Computed values

ZnIn₃Se₃S (Pm3̄m)
functional: DFT (LDA)
remark: doubtful: the cell and its end members may not have kept one structure
alloy formation enthalpy from the Pm3̄m parent compounds In₄Se₃S and Zn₄Se₃S: 4.420 meV atom⁻¹